Calculated properties

compound	space group	theory	calculated direct gap Eg^dir [eV]
IrPdO₄	I4₁md	DFT-HSE06	0.44